{"compound": "tetragonal ordered Ga0.5Al0.5Sb", "space_group": "P-4m2", "system": "iridium substitutional on gallium, alloy with an ordered atomic arrangement", "method": "r²SCAN+rVV10", "remark": "this charge state isn't settled", "d_min(Ir–Sb), q = 0 [Å]": 2.55, "off-center displacement of Ir (charge state 0) [Å]": 0.21, "d_min(Ir–Sb), q = -1 [Å]": 2.55, "off-center displacement of Ir (charge state -1) [Å]": 0.17}